Calculated properties

| Crystal | Space group | System | Functional | Calculated band-gap energy [eV] |
|---|---|---|---|---|
| tetragonal lanthanum oxyselenide | I4/mmm, no. 139 | +1% (001) biaxial strain | DFT-HSE06 | 3.44 |